Ba2MgUO6 in Fm-3m, In substituting for Mg, 1 in 4 / DSH (remark: doubtful) / calculated largest energy gap near the Fermi level 3.593 eV
Al3PAsSb in C2221, No. 20 / MACE-MPA-0 (machine-learned potential) (remark: without LO-TO splitting) / highest Γ-point phonon frequency 391 cm^-1